| Compound | Space group | Method | Absorption of a small sphere in water (400 to 700 nm) [μm²/μm³] | Absorption of a small sphere in water (700 to 1350 nm) [μm²/μm³] |
|---|---|---|---|---|
| CoPt3 | Pmm2 | r2SCAN | 13 | 3.0 |
| Sr2Cu3P4 | Ibam | r2SCAN | 9.5 | 6.3 |